Computed values

crystal, symmetry, case, method, remark, result
w-Al0.67Sc0.33N with 6.25% O on the anion sublattice and 2.08% compensating vacancies on the cation sublattice, -, "stress-free, one quasi-random Al31Sc16N45O3 cell, uniform polarization reversal through the layered hexagonal structure", DFT-PBEsol, not checked against measurements, polarization reversal barrier 62.7 meV per formula unit; energy difference between the reversed and initial states at fixed dopant positions 8.1 meV per formula unit
"transfer of one hydrogen atom from CH3CH2OH* to the surface, leaving CH2CH2OH*, on Ru(0001) initially covered with 1.9 EtCp groups/nm²", -, 1.59 nm² cell, r²SCAN+rVV10//rev-vdW-DF2, the same calculation in rev-vdW-DF2 missed its lab check on clean surfaces' barriers; it binds differently on the clean surface; the clean surface's cell may differ in width, "ETS(covered) − ETS(clean), both relative to the gas phase 0.46 eV"
"PtCl2(CO)(ads) → PtCl2(ads) + CO(ads) on PtSi(011) with Si termination, axes b < a < c", -, -, harmonic transition-state theory on r²SCAN+rVV10//rev-vdW-DF2, the same calculation in rev-vdW-DF2 missed its lab check on barriers, "decadic logarithm of the forward rate coefficient in s⁻¹ at 200 °C 0.0; decadic logarithm of the forward rate coefficient in s⁻¹ at 300 °C 2.6; decadic logarithm of the forward rate coefficient in s⁻¹ at 400 °C 4.3; log10 kb (s⁻¹ per site, unit coverages) at 300 °C 4.6"
gaseous Bi(OMe)⁺, -, "doublet, cation of: methoxobismuth", ωB97X-D3(BJ), -, zero-point vibrational energy 1.125 eV; lowest normal-mode frequency (harmonic) 107 cm⁻¹; highest normal-mode frequency (harmonic) 3183 cm⁻¹
wurtzite Zn0.67Mg0.33O with Al on 12.5% of the cation sites and compensating vacancies on 6.25% of the cation sites, -, "stress-free, one quasi-random Zn23Mg16Al6O48 cell", DFT (LDA), the same calculation in r2SCAN+rVV10 missed its lab check, εxx^∞ (x ⊥ c) 3.64; εzz^∞ (z ∥ c) 3.73
CH3OH adsorbed on Ni(111), -, -, detailed balance with unit sticking on r²SCAN+rVV10//rev-vdW-DF2, the same calculation in rev-vdW-DF2 missed its lab check on binding energies, log10 of the thermal desorption rate constant k_des in s⁻¹ at 200 °C 8.6; log10 of the thermal desorption rate constant k_des in s⁻¹ at 300 °C 9.8; log10 of the thermal desorption rate constant k_des in s⁻¹ at 400 °C 10.6
"hole-induced peroxide defect (self-trapped holes, net charge +2) in amorphous In-Ga-Zn oxide of atomic ratio In:Ga:Zn = 10:1:1", -, "on atoms within a few Å of an O site at the top of the valence band, originally bonded to Zn at 1.87 Å, In at 2.05 Å, In at 2.32 Å, Fermi level at the conduction band minimum, against the perfect film", DFT-HSE06, "a learned potential made the glass; not checked against measurements, and a related check on crystals missed; one site in one model", formation energy of the defect in the +2 charge state 2.20 eV
clean Si(001)-(2×1) modelled with a four-dimer supercell, -, "reaction SiH4(g) → SiH3* + H* (dissociative adsorption) at the two atoms of one dimer (bare Si and bare Si), 1.18 nm² cell", transition-state theory on rev-vdW-DF2//r²SCAN+rVV10, r2SCAN+rVV10 missed its lab check on barriers, log10(k/s⁻¹) from the adsorbed state at 800 °C 10.6
gas-phase reaction Si(CH3)3(OC(CF3)(CHC(CF3)(O))) → Si(CH2)(CH3)(OC(CF3)(CHC(CF3)(O))) + CH4, -, -, optB88-vdW//PBE0-D3(BJ), the same calculation in ωB97M-V missed its lab check on main-group barriers, ΔH‡_298 (single step) 315.1 kJ/mol
zinc-blende Ge0.5Si0.5, #216, substitutional platinum impurity at the germanium site (Pt_Ge), DFT-HSE06, "spin-orbit coupling matters here, and is left out; less sure for a partly filled d or f shell; a charge may not be stable", (2-/-) CTL above the VBM 1.02 eV; (2-/-) CTL below the CBM 0.07 eV
the gas-phase reaction SrCp2 + NH3 → SrCp(NH2) + CpH, -, -, transition-state theory on ωB97M(2)//ωB97M-V, not checked against measurements; the saddle lies below the separated products; the barrier from the reactants' complex may be much higher, "log10(k′/s⁻¹), with k′ the pseudo-first-order rate constant at 100 Pa co-reactant and 200 °C -9.3; log10(k′/s⁻¹), with k′ the pseudo-first-order rate constant at 100 Pa co-reactant and 300 °C -6.2; log10(k′/s⁻¹), with k′ the pseudo-first-order rate constant at 100 Pa co-reactant and 400 °C -4.7"
SnBr4 adsorption complex on clean Cu(111), -, "coverage 1.14 per nm², reacted: split into SnBr2 (on Cu) and 2 × Br (on Cu), 2 Br-Sn bonds opened", r²SCAN+rVV10, -, shortest adsorbate–surface Sn–Cu distance 2.60 angstrom; shortest adsorbate–surface Br–Cu distance 2.49 angstrom
gas-phase dissociation GeMe(NH2)2⁺ → Ge(NH2)2⁺ + CH3, -, -, ωB97M-V//ωB97X-D3(BJ), not checked against measurements, energy change on dissociation at 0 K 3.81 eV
HfSiO4, I41/amd, Mo on Si's site, r²SCAN with HSE06 band edges, less sure for a partly filled d or f shell; the host's gap may be too narrow, (+/2+) CTL above the VBM 3.00 eV; (+/2+) CTL below the CBM 4.25 eV; (0/+) CTL above the VBM 3.78 eV; (0/+) CTL below the CBM 3.46 eV; (-/0) CTL above the VBM 5.23 eV; (-/0) CTL below the CBM 2.02 eV
ordered Ge0.25Si0.75, #115, "substitutional lithium impurity at the germanium site (Li_Ge), an ordered alloy", r²SCAN with HSE06 band edges, a charge may not be stable; a further charge may be stable; this method missed its lab check, lowest stable charge state q -2 e
acetylacetone (enol) adsorbed on bare Co(0001), -, "coverage 1.19 per nm², intact", r²SCAN+rVV10, this method missed its lab check, "energy of adsorption, negative when adsorption is favorable -1.37 eV"